Calculated properties

O-site F in amorphous In-Zn mixed oxide ([In]:[Zn] = 5:1), O position with first-shell Zn at 1.86, 1.98 Å and In at 2.04 Å in the undefected host, E$_{F}$ at the CB minimum, (1/2)F$_{2}$ and (1/2)O$_{2}$ as energy references by HSE06 (remark: a learned potential made the glass; not checked against measurements; one site in one model; the ion has left its site, so it's more like an interstitial near a neutral vacancy; includes a lasting rearrangement of the glass) → formation energy at charge -1 -0.27 eV
amorphous InGaZnO$_{4}$ (a-InGaZnO$_{4}$), O atom (neighbours Zn at 1.94 Å (which has 4 O), Zn at 2.04 Å (4 O), In at 2.16 Å (5 O), In at 2.17 Å (6 O); 3.98 Å from the defect) at an O vacancy (charge 0; the missing O was bonded to 1 In, 1 Ga and 1 Zn; nearest metals Zn at 1.6 Å, Ga at 1.9 Å, In at 1.9 Å, Ga at 2.6 Å and Ga at 3.0 Å) by LAK with a full core hole on r2SCAN geometries (remark: such values missed their lab check; a learned potential made the glass) → O K-edge absorption onset shift relative to the same atom without the defect 0.09 eV, O K-edge XAS spectral centroid relative to that of the same atom in the absence of the defect 0.08 eV
quartz (silica) in P3$_{2}$21, tin on the silicon site neighboring the oxygen self-interstitial, charge +2, spin 1, about C1 symmetry, nucleus: O with 1 Si at 1.62 Å and 1 Sn at 1.94 Å, 2.61 Å from the atom with the most spin by DD-PBE0 on HSE06 geometries → Fermi contact hyperfine coupling a$_{iso}$ of ¹⁷O -2.34 MHz, b(¹⁷O) in A∥ = a + 2b -1.69 MHz, quadrupolar coupling constant χ of oxygen-17 -5.98 MHz, N↑ − N↓ in the atom's Voronoi cell 0.014 electrons
bare Mo(110) surface, reaction MoCl5 → MoCl4* + Cl* at a full inhibitor layer of HCOOH (bound by HCOOH → CHO2* + ½ H2; 7.2 per nm²), less one molecule per cell,, A = 1.54 nm², P = 10 Pa by transition-state theory on r2SCAN+rVV10 (remark: not checked against measurements; a product has no bond to the surface, and might desorb; from a constrained structure, not a true saddle; the inhibitors move aside, over an unknown barrier; the product can fall back, so it assumes a further step that takes 1 s; with estimated vibrations) → log10 of the net turnover frequency in s⁻¹ at 250 °C, neglecting competing reactions -7.1, log10 of the net turnover frequency in s⁻¹ at 400 °C, neglecting competing reactions -5.5, log10 of the net turnover frequency in s⁻¹ at 550 °C, neglecting competing reactions -4.5
MnCl(CO)$_{4}$⁻ formation from gaseous MnCl(CO)$_{5}$ by electron-induced dipolar dissociation with loss of CO⁺ by PBE0-D3(BJ)//ωB97X-D3(BJ) (remark: not checked against measurements) → 0 K thermochemical threshold energy 12.77 eV
silicon-I, substitutional sulfur impurity neighboring a substitutional selenium impurity, charge 0, atom: Si with 1 S at 2.30 Å and 3 Si at 2.33 to 2.35 Å, 2.3 Å from the defect by HSE06 ΔSCF on r2SCAN geometries (remark: such values missed their lab check; one k-point can split like atoms by about 0.3 eV; the frozen core may make Si's shifts 10 to 20% too large; less sure, as charge may have moved towards the hole) → Si 2p BE shift vs. pristine crystal 0.31 eV
180° domain wall of (010) orientation in HfO$_{2}$ in its polar orthorhombic Pca2_1 structure, with the tetragonal pattern reversed and the polar layers in register, which is locally Pbca, strained across the polar axis by 0% along a and -1.5% along b by HSE06 on r2SCAN+rVV10 geometries (remark: not checked against measurements) → calculated bandgap energy (of a single domain, on the supercell's k-mesh) 6.1 eV, calculated bandgap energy (with the walls, on the supercell's k-mesh) 6.0 eV, valence band maximum relative to that of a single domain -0.01 eV, CBM relative to the single-domain CBM -0.09 eV
cyclic adsorbate cyclo[C(CH$_{2}$CH$_{3}$)(O)CCCCH] on a Ru(10$\bar{1}$5) slab by rev-vdW-DF2 (remark: this method missed its lab check) → E$_{form}$ (ref. CH$_{4}$(g), H$_{2}$O(g), H$_{2}$(g)) 6.56 eV
Ge-Te bond oxidation in an aqueous medium with H$_{2}$O$_{2}$ as the oxidizing agent (GeTe represented by a GeH$_{2}$(OH)-TeGeH$_{3}$ cluster), 3 extra explicit H2O, [etchant] = 1 M, multistep oxidation, not the lowest path found by PBE0-D3(BJ)/SMD//B3LYP-D4 (remark: this method missed its lab check) → Gibbs free energy of activation ΔG‡ at 25 °C for the greatest climb from the reactants or any previously reached minimum 95.4 kJ mol⁻¹
gas-phase reaction GaMe2(NMe2) → GaMe2 + NMe2 by ωB97M(2)//PBE0-D3(BJ) (remark: not checked against measurements) → bond-breaking enthalpy at 298 K 345.0 kJ mol⁻¹
β-Si$_{3}$N$_{4}$(0001) surface with 6.0 NH$_{2}$ and 6.0 NH groups per nm², surface N atom (bonded to 2 H and N; 0.6 Å below the adsorbate-free surface's top heavy atom) beside reacted XeF2 (split into Xe (with no bond to the surface), F (with no bond to the surface) and F (on Si)), adsorbed at a surface density of 0.67 × 10¹⁴ per cm² by r2SCAN+rVV10 (remark: other products may be lower) → interatomic distance between bonded N and H atoms 1.02 Å, bond length d(N-N) 1.45 Å
F⁻ production by DEA to gas-phase BiOF with BiO as the neutral fragment by ωB97M-V//ωB97X-D3(BJ) (remark: not checked against measurements) → 0 K thermochemical threshold energy 0.57 eV
Li$_{2}$Ca in Fd$\bar{3}$m, after r2SCAN structural relaxation by r²SCAN → ρ₀λ figure of merit in the constant-mean-free-path approximation 11.1 ×10⁻¹⁶ Ω m²
β-Nb2N in P-31m by r2SCAN+rVV10//rev-vdW-DF2 (remark: not checked against measurements) → ΔG$_{f}$(200 °C) from Nb(s) and N$_{2}$(g, 1 bar), harmonic approximation -0.928 eV atom⁻¹, ΔG$_{f}$(300 °C) from Nb(s) and N$_{2}$(g, 1 bar), harmonic approximation -0.891 eV atom⁻¹, ΔG$_{f}$(400 °C) from Nb(s) and N$_{2}$(g, 1 bar), harmonic approximation -0.856 eV atom⁻¹
Sc–Ga pair (neutral atoms, isolated), lowest state found, E(AB) − E(A) − E(B) by scalar-relativistic MP2 (remark: not checked against measurements) → energy relative to the separated atoms at R = 1.8 Å 3.415 eV, energy relative to the separated atoms at R = 2 Å 1.438 eV, energy relative to the separated atoms at R = 2.2 Å 0.205 eV, energy relative to the separated atoms at R = 2.4 Å -0.385 eV
amorphous oxide with a metal composition of In:Ga:Zn = 1:1:2, H atom (of a hydroxyl; nearest O at 0.969 and 2.32 Å; its O has Ga at 2.04 Å (which has 5 O), Zn at 2.12 Å (4 O), Zn at 2.16 Å (4 O)) at interstitial H (charge -1; as a hydroxyl; nearest metals Ga at 2.3 Å, Zn at 2.4 Å, Zn at 2.5 Å, Zn at 2.5 Å and In at 3.1 Å) by HSE06 on r2SCAN geometries (remark: such values missed their lab check, which had only other elements; a learned potential made the glass; it may ionize in a larger cell; metals trap two of the electrons, and in HSE06 such forms are almost never as stable as charge +1) → ²H quadrupole coupling constant C_Q 0.298 MHz, electric field gradient asymmetry parameter 0.02
amorphous Ga-Zn mixed oxide with a molar Ga-to-Zn ratio of 2:1, O atom (bonded to 1 Ga and 2 Zn at 1.85 to 1.92 Å), defect-free quenched configuration #1 by r2SCAN with semicore states (remark: such values missed their lab check; a learned potential made the glass) → ¹⁷O QCC (C_Q) 4.59 MHz
the gas-phase reaction HfEt4 + NH3 → HfEt3(NH2) + C2H6 by transition-state theory on r2SCAN-D4//PBE0-D3(BJ) (remark: not checked against measurements; the barrier from the reactants' complex may be much higher) → log10 of the rate per molecule in s⁻¹ at a co-reactant partial pressure of 100 Pa and 200 °C -0.3, log10 of the rate per molecule in s⁻¹ at a co-reactant partial pressure of 100 Pa and 300 °C 0.1, log10 of the rate per molecule in s⁻¹ at a co-reactant partial pressure of 100 Pa and 400 °C 0.4
amorphous Si$_{2}$N$_{2}$O with NH$_{2}$, OH and NH surface densities of 1.7, 3.4 and 3.4 nm⁻², respectively, etch step (*NH)(*O)SiF2 + HF(g) → (*O)SiF3···*NH2 (HF adding across the Si-N back bond; once the site has reacted with 1 HF), before the step, the reacting Si has bonded neighbors F at 1.58 and 1.60 Å, O at 1.62 Å and N at 1.68 Å, simulation cell area 1.18 nm² by transition-state theory on HSE06-D3(BJ)//r2SCAN+rVV10 (remark: r2SCAN+rVV10 missed its lab check on barriers; a higher saddle may lie on the way; its edge-sharing tetrahedra may be unusually reactive; one patch of a glass that a learned potential made; one site of one small amorphous model; the surface is metastable, as it has a lower form) → log10(r/s⁻¹) for barrier crossing per vacant site from the gas at 1 Torr and 250 °C -3.1, log10(r/s⁻¹) for barrier crossing per vacant site from the gas at 1 Torr and 600 °C -1.1, log10 of the rate constant in s⁻¹ for reaction from the adsorbed state at 25 °C -8.6, log10 of the rate constant in s⁻¹ for reaction from the adsorbed state at 250 °C 0.1, log10 of the rate constant in s⁻¹ for reaction from the adsorbed state at 600 °C 4.8
indium incorporated substitutionally at one lattice site 1.9 Å into ferromagnetic cobalt from its (0001) surface by RPBE on rescaled rev-vdW-DF2 geometries (remark: the same calculation in rev-vdW-DF2 missed its lab check on pure metals) → In_Co defect formation energy with chemical potentials from gas-phase InH$_{3}$ minus 3/2 H$_{2}$ for In and the ferromagnetic elemental solid for Co -0.34 eV, E$_{segr}$ from a like site at 4.0 Å depth to this site (negative if exothermic) 0.18 eV
a parallel bilayer of MoS2 sliding from AbA BcB to AbA CaC stacking, under a vertical pressure of 8 GPa, sites lettered from the bottom, anions in capitals by rev-vdW-DF2 (remark: not checked against measurements; sensitive to the choice of valence shells) → shear domain wall energy (Frenkel-Kontorova model) 1.836 eV/nm, line energy of a tensile domain wall in the Frenkel-Kontorova model 2.966 eV/nm, tensile DW width (FK model) 3.20 nm
reaction H$_{3}$PO$_{4}$ + Si(OH)(SiH$_{3}$)$_{3}$ → Si(OH)(SiH$_{3}$)$_{2}$(OP(O)(OH)$_{2}$) + SiH$_{4}$ in aqueous solution, 1 mol dm⁻³ in pure water, undissociated forms, no explicit solvent by ωB97M-V/C-PCM//B3LYP-D4 (remark: checked against only a few measurements) → G(products) − G(reactants) at 25 °C -98.6 kJ mol⁻¹
amorphous Ga$_{2}$O$_{3}$ (a-Ga$_{2}$O$_{3}$), Ga atom (with a share of the trapped electrons; neighbours O at 1.88, 1.94 and 1.95 Å; nearest metal Ga at 2.41 Å; 3.75 Å from the defect) at interstitial H (charge -1; as a hydroxyl; nearest metals Ga at 2.2 Å, Ga at 2.7 Å, Ga at 3.0 Å, Ga at 3.2 Å and Ga at 3.3 Å) by r²SCAN (remark: such values missed their lab check; a learned potential made the glass; metals trap two of the electrons, and in HSE06 such forms are almost never as stable as charge +1; includes a lasting rearrangement of the glass) → quadrupole interaction constant C_Q of the ⁷¹Ga nucleus 26.6 MHz, electric field gradient asymmetry parameter 0.77